Calculated properties

## the reaction CH3CHC* → CH2CHC* + H* on Si-terminated C49-TiSi2(021) (axes a < c < b)
rev-vdW-DF2 results
remark: this method missed its lab check
ETS − EIS, with the adsorbed reactant as initial state: 0.93 eV

## near-interfacial oxygen vacancy in the SiO2/Si(110) system, a-SiO2 side, 0.2 Å from interface 1, site with 2 Si nearest neighbors
TASK results
remark: one site in one model; shallow levels aren't counted
stable charge q for EV ≤ EF ≤ EC of Si: 0.00 e

## P_Mo defect 1.5 Å beneath the Si-terminated (110) surface of Mo3Si, structural relaxation displaces phosphorus from the site
rev-vdW-DF2 results
P height above the topmost atoms of the clean surface: -0.55 Å
off-site displacement of P: 0.98 Å
shortest P–Si distance: 2.37 Å
shortest P–Mo distance: 2.46 Å
Bader net atomic charge Q(P): -0.85 e
maximum atomic displacement d_max in the host: 0.20 Å

## the reaction Mo(CO)* → Mo* + CO* on Si-terminated hexagonal MoSi2(10-11)
r²SCAN+rVV10//rev-vdW-DF2 results
remark: this method puts whole depositions too far uphill
reaction energy E_rxn, non-interacting separate adsorbates: 0.45 eV

## oxygen vacancy in amorphous In–Ga–Zn–O (In:Ga:Zn = 1:1:2), simulation cell of 162 atoms, sample ID 7
DD-PBE0 results
remark: a learned potential made the glass; not checked against measurements
CTL (+2/0) depth from the CBM, most stable site at each charge: 0.31 eV

## V_O + 2 H near the a-HfO2/a-InGa3Zn2O8 interface, 2.5 Å into the a-InGa3Zn2O8 from interface 1
DFT (r2SCAN) results
remark: one site in one model; the passivant doesn't stay bonded at the defect; this method missed its lab check
bond length O-H (q = +4): 0.980 Å
O-H stretch harmonic vibrational frequency in the +4 charge state: 3394 cm⁻¹
O-H stretch wavenumber with anharmonic correction, charge +4: 3094 cm⁻¹
harmonic O–²H stretching frequency, charge state +4: 2471 cm⁻¹
anharmonic O-D LVM wavenumber, q = +4: 2314 cm⁻¹

## α-cristobalite SiO2(101) with an F coverage of 4.9 nm⁻², etch step (*O)2SiF2 + HF(g) + H2O(g) → (*O)SiF3 + *OH + H2O(g) (HF breaking the Si-O back bond, with H2O as the proton's relay; once the site has reacted with 1 HF), periodic surface cell, 1.63 nm² in area
ωB97M-V//r²SCAN+rVV10 results
remark: not checked against measurements; a better way to the gas may need less
desorption energy (E_des) of the gas-phase product: 0.48 eV

## Si (silicon), Sb_Si-H_i complex, lowest-energy configuration for each charge state
hybrid DFT (HSE06) results
remark: the pair may not be bound; a charge isn't stable at this strain
ε(+2/0) − E_VBM at -2% (001) biaxial strain, lowest-energy orientation: -0.110 eV
ε(+2/0) − E_VBM at +2% (001) biaxial strain, lowest-energy orientation: -0.063 eV
(+2/0) charge transition level above the VBM at -1% strain under uniaxial stress along [110], most favorable defect orientation: -0.040 eV